β-Si$_{3}$N$_{4}$(0001) with NH$_{2}$ and NH coverages of 6.0 and 6.0 nm⁻², etch step (*N)2(*NH)SiCl + HF(g) → (*N)2SiClF···*NH2 (HF adding across the Si-N back bond (to *NH)), A$_{cell}$ = 1.50 nm² by r2SCAN+rVV10 (remark: charges from the smooth valence density) -> summed Bader partial charge of the atoms supplied by the gas (transition state) -0.25 e, overall Bader (AIM) charge on the atoms of gas-phase origin with the products adsorbed on the surface -0.36 e
α-cristobalite SiO2(101) with 4.9 single silanols per nm², etch step (*CH2)(*O)2SiF + HF(g) → (*CH2)(*O)SiF2 + *OH (HF breaking the Si-O back bond; CH2 in place of one of the site's O neighbours), 1.63 nm² cell by r2SCAN+rVV10 (remark: charges from the smooth valence density) -> summed Bader partial charge of the atoms supplied by the gas (transition state) -0.12 e, overall Bader (AIM) charge on the atoms of gas-phase origin with the products adsorbed on the surface -0.17 e
bare AlN(10-10) slab, etch step HF(g) → F (on 1 Al) + H (on 1 N) (HF splitting its H-F bond, starting over Al and N), A$_{cell}$ = 0.93 nm² by r2SCAN+rVV10 (remark: charges from the smooth valence density) -> overall Bader (AIM) charge on the atoms of gas-phase origin with the products adsorbed on the surface -0.45 e
α-Al$_{2}$O$_{3}$ (0001) surface without adsorbates, etch step F2(g) → F (on 1 Al) + F (on 1 O) (F2 breaking its F-F bond), A$_{cell}$ = 1.37 nm² by r2SCAN+rVV10 (remark: charges from the smooth valence density) -> overall Bader (AIM) charge on the atoms of gas-phase origin with the products adsorbed on the surface -1.04 e